First-principles data

Formula	Case	Method	Remark	Result
4H-CSi	B–Mg defect pair (BSi–MgSi), 4H polytype, charge -1, spin 1, on the quasi-cubic site of Si and the quasi-cubic site of Si, about C1 symmetry, nucleus: C with 3 Si at 1.85 to 1.86 Å and 1 Mg at 2.16 Å, 3.53 Å from the atom with the most spin	PBEsol on HSE06 geometries	the ground state is unsure	isotropic ¹³C hyperfine coupling a 12.2 MHz; axial ¹³C hyperfine coupling b (A∥ = a + 2b) 16.1 MHz; net spin on the atom (in its Voronoi cell) 0.357 electrons
H2 adsorbed on Al-terminated γ-TiAl(110) precovered with 8.8 H per nm²	simulation cell of 1.37 nm² in the surface plane	rev-vdW-DF2	-	net Bader charge on the adsorbate -0.01 e; work function change on adsorption 0.30 eV; highest harmonic wavenumber of the adsorbate 4268 cm-1
a-InGaZnO (In:Ga:Zn = 1:1:4)	In atom (bonded to 5 O; 3.68 Å from the defect) at an O vacancy holding one H (charge -1; as H on metal; the missing O was bonded to 1 Ga and 2 Zn; nearest metals Ga at 1.6 Å, Zn at 1.7 Å, Zn at 2.3 Å, Zn at 3.1 Å and Zn at 3.2 Å)	HSE06 on r2SCAN geometries	such values missed their lab check, which had only other elements; a learned potential made the glass; metals trap two of the electrons, and in HSE06 such forms are almost never as stable as charge +1	quadrupole coupling C_Q of ¹¹⁵In -286 MHz
amorphous In-Ga-Zn oxide (In:Ga:Zn = 4:2:3)	Zn atom (with a share of the trapped electrons; neighbours O at 1.91, 1.98 and 2.33 Å; nearest metal Ga at 2.50 Å; 1.72 Å from the defect) at an O vacancy (charge 0; the missing O was bonded to 1 In, 1 Ga and 2 Zn; nearest metals Ga at 1.5 Å, Zn at 1.7 Å, Zn at 2.1 Å, In at 2.4 Å and Zn at 3.4 Å)	r²SCAN	such values missed their lab check; a learned potential made the glass; the sign means little, as η is near 1	quadrupole coupling C_Q of ⁶⁷Zn 28.7 MHz; field-gradient asymmetry η 0.99